Simulation summary

1. tetragonal Hf3Si2(110)/rhombohedral RbPrSe2(10-14) Schottky contact: r2SCAN+rVV10 with HSE06 band edges (remark: this method failed a lab check: a barrier's change between two metals on one substrate; 4f levels left out) n-SBH 0.479 eV, p-SBH 2.04 eV
2. Fd-3m LuIr2(110) on F-43m CdS(110): r2SCAN+rVV10 with HSE06 band edges (remark: this method failed a lab check: a barrier's change between two metals on one substrate) n-SBH 0.363 eV, p-SBH 1.75 eV
3. cubic SrTl(110)/tetragonal CdSiAs2(110) Schottky contact: r2SCAN+rVV10 with HSE06 band edges (remark: this method failed a lab check: a barrier's change between two metals on one substrate) n-SBH 0.644 eV, p-SBH 0.809 eV
4. Fm-3m Ag(111) on C2/c ZnSiO3(100): r2SCAN+rVV10 with HSE06 band edges (remark: this method failed a lab check: a barrier's change between two metals on one substrate) n-SBH 2.35 eV, p-SBH 3.20 eV
5. Pm-3m NbIr3(110) on P31c Si3N4(10-10): r2SCAN+rVV10 with HSE06 band edges (remark: this method failed a lab check: a barrier's change between two metals on one substrate) n-SBH 3.60 eV, p-SBH 2.54 eV
6. Gd3Si5/Si(110) Schottky junction, with Sr segregation: r2SCAN with HSE06 band edges (remark: this method failed a lab check: a barrier's change on adding atoms; 4f levels left out) n-SBH 0.417 eV, p-SBH 0.702 eV
7. 3C-Ag(111)/tetragonal AgAlSe2(103) Schottky contact, coincidence cell 2: r2SCAN+rVV10 with HSE06 band edges (remark: this method failed a lab check: a barrier's change between two metals on one substrate) n-SBH 0.901 eV, p-SBH 1.41 eV
8. cubic TiN(100)/tetragonal AgAlSe2(101) Schottky contact: r2SCAN+rVV10 with HSE06 band edges (remark: this method failed a lab check: a barrier's change between two metals on one substrate) n-SBH 0.681 eV, p-SBH 1.63 eV
9. cubic TiC(100)/rhombohedral SrZrN2(10-14) Schottky contact: r2SCAN+rVV10 with HSE06 band edges (remark: this method failed a lab check: a barrier's change between two metals on one substrate) n-SBH 0.561 eV, p-SBH 0.586 eV
10. monoclinic MoO2(10-1)/orthorhombic TaVO5(100) Schottky contact: r2SCAN+rVV10 with HSE06 band edges (remark: this method failed a lab check: a barrier's change between two metals on one substrate) n-SBH 0.412 eV, p-SBH 3.09 eV
11. rutile-type IrO2(100)/o-Zr3N4(100) Schottky contact: r2SCAN+rVV10 with HSE06 band edges (remark: this method failed a lab check: a barrier's change between two metals on one substrate) n-SBH 1.33 eV, p-SBH 0.622 eV
12. Fm-3m Pd(100) on Fm-3m K2PtCl6(100), fit 4: r2SCAN+rVV10 with HSE06 band edges (remark: this method failed a lab check: a barrier's change between two metals on one substrate) n-SBH 0.958 eV, p-SBH 1.97 eV
13. Pt(001) bonded to Ga2O3(010) (β-gallia structure): r2SCAN+rVV10 with HSE06 band edges n-SBH 1.65 eV [measured: Pt on Ga2O3 (β): Schottky barrier for electrons = 1.15 eV (1e+16 carriers per cm³, n-type, ideality factor 1.0, I-V and C-V)]
14. hexagonal Zr3Al3C5(0001)/high-temperature BaSiO3(001) Schottky contact: r2SCAN+rVV10 with HSE06 band edges (remark: this method failed a lab check: a barrier's change between two metals on one substrate) n-SBH 0.263 eV, p-SBH 6.20 eV
15. cubic LaSe(100)/cubic GeTe(100) Schottky contact: r2SCAN+rVV10 with HSE06 band edges (remark: this method failed a lab check: a barrier's change between two metals on one substrate) n-SBH -0.0429 eV, p-SBH 0.324 eV
16. Ru(10-11)/single-layer WS2 junction: r2SCAN+rVV10 with HSE06 band edges (remark: this method failed a lab check: a barrier's change between two contacts, against spectra) n-SBH 0.855 eV, p-SBH 1.21 eV
17. cubic LaRu2(110)/orthorhombic YAlO3(001) Schottky contact: r2SCAN+rVV10 with HSE06 band edges (remark: this method failed a lab check: a barrier's change between two metals on one substrate) n-SBH 3.50 eV, p-SBH 3.85 eV
18. P63/mmc Zn(0001) on Fm-3m Na2Se(111), fit 2: r2SCAN+rVV10 with HSE06 band edges (remark: this method failed a lab check: a barrier's change between two metals on one substrate) n-SBH 0.802 eV, p-SBH 2.15 eV
19. hexagonal Sr(0001)/monoclinic Ba2TiO4(001) Schottky contact: r2SCAN+rVV10 with HSE06 band edges (remark: this method failed a lab check: a barrier's change between two metals on one substrate) n-SBH 1.03 eV, p-SBH 4.73 eV
20. Cd(10-10)/single-layer WSSe (Se side down) junction: r2SCAN+rVV10 with HSE06 band edges (remark: this method failed a lab check: a barrier's change between two contacts, against spectra) n-SBH 0.853 eV, p-SBH 1.08 eV
21. hexagonal NiSb(10-11)/trigonal Mg3Nb6O11(10-10) Schottky contact, coincidence cell 2: r2SCAN+rVV10 with HSE06 band edges (remark: this method failed a lab check: a barrier's change between two metals on one substrate) n-SBH 0.708 eV, p-SBH 0.473 eV
22. Tl/InAlAs2(001) Schottky junction: r2SCAN with HSE06 band edges (remark: this method failed a lab check: a barrier's change between two contacts on one III–V crystal; this method failed a lab check: a barrier's change between two nitrides or other such compounds on Si or Ge) n-SBH 0.753 eV, p-SBH 0.608 eV
23. tetragonal CoPt(001)/monoclinic YTaO4(001) Schottky contact: r2SCAN+rVV10 with HSE06 band edges (remark: this method failed a lab check: a barrier's change between two metals on one substrate) n-SBH 1.37 eV, p-SBH 4.27 eV
24. V(110) bonded to LiF(001) (rock salt type): r2SCAN+rVV10 with HSE06 band edges n-SBH 4.95 eV
25. trigonal Ta2C(0001)/cubic Cs2GeF6(111) Schottky contact: r2SCAN+rVV10 with HSE06 band edges (remark: this method failed a lab check: a barrier's change between two metals on one substrate) n-SBH 1.49 eV, p-SBH 7.30 eV
26. cubic YPt3(110)/cubic ZnSe(110) Schottky contact: r2SCAN+rVV10 with HSE06 band edges (remark: this method failed a lab check: a barrier's change between two metals on one substrate) n-SBH 1.06 eV, p-SBH 1.28 eV
27. body-centered cubic Ta(100)/orthorhombic CaSO4(010) Schottky contact: r2SCAN+rVV10 with HSE06 band edges (remark: this method failed a lab check: a barrier's change between two metals on one substrate) n-SBH 2.60 eV, p-SBH 5.62 eV
28. Pm-3m CuAu3(110) on I-42d CuBSe2(101): r2SCAN+rVV10 with HSE06 band edges (remark: this method failed a lab check: a barrier's change between two metals on one substrate) n-SBH 1.66 eV, p-SBH 0.684 eV
29. Tl/BeTe(110) Schottky junction: r2SCAN with HSE06 band edges (remark: this method failed a lab check: a barrier's change between two contacts on one III–V crystal; this method failed a lab check: a barrier's change between two nitrides or other such compounds on Si or Ge) n-SBH 2.32 eV, p-SBH 0.0926 eV
30. Ta(110)/single-layer antimonene junction: r2SCAN+rVV10 with HSE06 band edges (remark: this method failed a lab check: a barrier's change between two contacts, against spectra) n-SBH 0.789 eV, p-SBH 0.681 eV
31. Fm-3m NdSe(100) on I-4 ZnIn2Se4(100): r2SCAN+rVV10 with HSE06 band edges (remark: this method failed a lab check: a barrier's change between two metals on one substrate; 4f levels left out) n-SBH -0.0308 eV, p-SBH 1.85 eV
32. monoclinic MoTe2(001)/scheelite HfGeO4(112) Schottky contact: r2SCAN+rVV10 with HSE06 band edges (remark: this method failed a lab check: a barrier's change between two metals on one substrate) n-SBH 3.07 eV, p-SBH 3.17 eV